First-principles data

With HSE06 ΔSCF on r2SCAN geometries, we obtain for the metal atom (of those within 4 Å) whose 1s level changes most at an O vacancy (charge +2) in amorphous-phase InGaZnO4 (remark: not checked against measurements; a learned potential made the glass; without the cell's charged background, about 0.2 eV higher per unit of positive charge; some sites include a lasting rearrangement of the glass) a Ga 2p BE shift vs. the defect-free film's Ga mean (average of 11 Ga sites) of 0.54 eV, a min. ΔBE(Ga 2p) (11 Ga sites, vs. mean Ga BE of the defect-free film) of -0.11 eV, a maximum ΔE_B(Ga 2p) over 11 Ga-occupied sites, referenced to the mean for Ga in the defect-free film of 0.98 eV, an In 3d BE shift vs. the defect-free film's In mean (average of 21 In sites) of 0.46 eV, a min. ΔBE(In 3d) (21 In sites, vs. mean In BE of the defect-free film) of -0.15 eV and a maximum ΔE_B(In 3d) over 21 In-occupied sites, referenced to the mean for In in the defect-free film of 0.90 eV.